r2SCAN+rVV10 run on zinc-blende ZnS(110) with 1 ML of H2S (one per surface Zn), one-third dissociated into SH and H, loss peak (mostly the scissor of SH2 bonded to Zn) in the infrared difference spectrum (after less before, reacting groups only, field normal to the surface, 20 cm-1 line width) of the step S-H* + SiMe3(NMe2) → S-SiMe3* + HNMe2, 1.2 nm² cell (remark: not checked against measurements; the product may have lower forms) finished: infrared intensity lost (per cell, as that of one line of the same height) = 2.2 km/mol
r2SCAN+rVV10 run on α-cristobalite SiO2(101) with 4.9 single silanols per nm², loss peak (mostly the O-H stretch of hydrogen-bonded OH bonded to Si) in the infrared difference spectrum (after less before, reacting groups only, field normal to the surface, 20 cm-1 line width) of the step O-HfCl3* + H2S → O-HfCl2(SH)* + HCl (earlier: HfCl4 binds at O-H and loses Cl as HCl), 1.6 nm² cell (remark: not checked against measurements; the product may have lower forms) finished: infrared intensity lost (per cell, as that of one line of the same height) = 110 km/mol